Crystal & Symmetry & Case & Functional & Defect luminescence FWHM at 300 K [eV] & Huang–Rhys parameter S of the defect center \\
\hline
Pb3Ta2Nb2O13 & Pmma & K atom occupying a Pb lattice site (K_Pb) & r2SCAN meta-GGA & 0.66 & 19.3 \\